DFT results

## Y5NiPb3 (space group P63/mcm)
TASK results
average DOS within approximately ±0.4 eV of the Fermi level: 0.559 states/eV per atom

## YRhH6 (space group R-3m)
SCAN+rVV10 results
computed widest gap in the density of states around E_F: 1.421 eV
computed energy separation between the highest filled and lowest empty states: 1.421 eV

## La6As2SeS3 (space group C2/m), neutral sulfur-site vacancy (site 1 of 2), 36-atom cell
r²SCAN results
avg. 1NN radial relaxation around the defect (+ outward, − inward): 0.058 Å
maximum host-atom displacement: 0.072 Å

## L12 MnPt3 (space group Pm-3m), Co substituting for Mn, 1 in 8
r²SCAN results
near-E_F spin polarization: 6.27 %
net magnetic moment of the simulation cell (spin only): 33.61 μ_B
largest single-site spin moment (m_max): 3.998 μ_B

## CdHg4Se2Te3 (space group R3m), (11-20) surface, 6.8 Å film
PBEsol results
surface energy per unit area: 0.21 J/m2

## LiSrHTa2O7 (space group Ama2), Ru substituting for Ta (6-fold site), 12.5% Ru
r²SCAN results
net magnetic moment of the simulation cell (spin only): 3 μ_B

## NaFeS2O8 (space group C2/m), Mn substituting for Fe, 1 in 4
HSE06 results
remark: not the ground state
computed widest gap in the density of states around E_F: 2.734 eV
computed energy separation between the highest filled and lowest empty states: 2.734 eV
net magnetic moment of the simulation cell (spin only): 19 μ_B
largest single-site spin moment (m_max): 4.218 μ_B

## Mo6Ag (space group Fmmm), (100) surface, 7.8 Å film
HSE12s results
remark: doubtful: it includes the strain energy of another functional's geometry
surface energy per unit area: 2.92 J/m2

## Ba2HgO2Br2 (space group C2/m)
WC results
m_e*: 0.50 m_0

## Zr5TaZn4 (space group P4/mmm), (110) surface, 9.4 Å film
PBEsol results
surface energy per unit area: 1.87 J/m2

## TaPd (space group P4/nmm), (100)-oriented surface, 6.6 Å film
MS1 results
remark: doubtful: it includes the strain energy of another functional's geometry
surface energy per unit area: 2.66 J/m2

## SrCa2Al (space group P4mm), (110) surface, 5.4 Å film
rMS-RPBEl results
remark: doubtful: it includes the strain energy of another functional's geometry
surface energy per unit area: 0.45 J/m2

## Ca4Au5In (space group P4/mmm)
HSE06 results
average DOS within approximately ±0.2 eV of the Fermi level: 0.479 states/eV per atom

## L12 ZrAl3 (space group Pm-3m), tantalum on the zirconium site, 1 in 8
r2SCAN+SOC results
remark: doubtful
energy of substitution: 1.38 eV

## KNaPH (space group P3m1), (11-20) surface, 7.4 Å film
HSE06 results
valence band maximum below the vacuum level: 3.09 eV

## AuCu3-type UPb3, cadmium on the lead site, 1 in 24
HSE06 results
remark: not the ground state
average DOS within approximately ±0.4 eV of the Fermi level: 0.474 states/eV per atom
near-E_F spin polarization: 9.27 %
net magnetic moment of the simulation cell (spin only): 23.42 μ_B
largest single-site spin moment (m_max): 2.724 μ_B

## Hf2SnSe6, neutral Se vacancy in a sheet, 36-atom cell
HSE06 results
electron affinity: 5.17 eV

## CoPtSe4, free-standing 2D crystal
r²SCAN results
electron work function: 5.79 eV

## TaRu3B (space group Pm-3m)
rMS-RPBEl results
average DOS within approximately ±0.4 eV of the Fermi level: 0.287 states/eV per atom

## MgRuGa (space group I4mm)
PBEsol results
atomic volume: 15.2 Å3/atom

## SrCaScAgTe4 (space group P2/m)
PET-OMAD-S (machine-learned potential) results
Debye temperature from elastic constants: 213.2 K

## Al5As2Sb3 (space group R3m)
PBEsol results
heat of formation: -0.21 eV per atom

## Rb2CdSbH (space group P21/m), indium on the cadmium site, 1 in 6
HSE06 results
computed widest gap in the density of states around E_F: 0.843 eV
computed energy separation between the highest filled and lowest empty states: 0.843 eV
net magnetic moment of the simulation cell (spin only): 1 μ_B
largest single-site spin moment (m_max): 0.057 μ_B

## In4Bi (space group C2/m)
r²SCAN results
atomic volume: 28.4 Å3/atom